First-principles data

## ordered Sc₃AsTe₁.₅Se₀.₅ (space group No. 2), P(Te) (site 1 of 2), 1 of 9 replaced
r2SCAN results
cell length a: 3.984 Å
b lattice parameter: 8.054 Å
cell parameter along the c axis: 8.941 Å
⟨d⟩ from the doped site to its 6 NNs: 2.650 Å
relative change in volume per atom: -1.325 %

## BaRh₂Zn (space group No. 160), (112̄0) facet, film thickness 10.9 Å
PBEsol results
DOS within ~0.2 eV of E_F: 1.077 states/eV per atom

## TaIr2Cu (space group I4/mmm), Pd substituting for Ir, 1 in 16
PBEsol results
ΔE_sub: -0.06 eV

## MnPd₁₂Au₃ (space group No. 123), Cu(Pd) (site 5 of 5), 1 of 24 replaced
r2SCAN results
ΔE_sub: -0.16 eV

## Zn₃S₂Se (space group No. 156), (112̄0) facet, film thickness 3.9 Å
r2SCAN results
ionization energy: 6.24 eV

## Ni₂AuCu (space group No. 99), (110) facet, film thickness 7.7 Å
HSEsol results
magnetization M: 0.45 μ_B/atom

## LaCu₁₀In (space group No. 47), neutral v(Cu) (site 5 of 5), 24-atom cell, chemical potentials of the pure elements
SevenNet-0 (machine-learned potential) results
E_form: 0.87 eV

## BaPd₄B (space group No. 62), (001) facet, film thickness 11.9 Å
HSE06 results
remark: doubtful: it includes the strain energy of another functional's geometry
E_surf: 0.85 J m-2

## LaScBi₂O₆ (space group No. 146), Si(Bi) (site 2 of 2), 1 of 6 replaced
r2SCAN results
⟨d⟩ from the doped site to its 6 NNs: 1.822 Å

## NaSr3Sb2H (space group Immm)
r2SCAN results
E_form: -1.06 eV atom⁻¹

## Nb₂WS₅Se (space group No. 8), neutral v(W), 36-atom cell, chemical potentials of the pure elements
r2SCAN results
remark: doubtful: it includes the strain energy of another functional's geometry
E_form: 5.36 eV

## Nb₃Pd₂ (space group No. 139), neutral Bᵢ, palladium-rich, 25 atoms/cell
PBEsol results
E_form: 0.63 eV